1. [Sn(OH)3]− in water, trigonal pyramidal, S = 0: B3LYP-D4/C-PCM with 12 explicit outer waters average Sn–OH bond length 2.138 Å, average number of HBs donated to the outer solvating waters 2.7, mean number of H-bonds accepted by the solute from the outer waters 6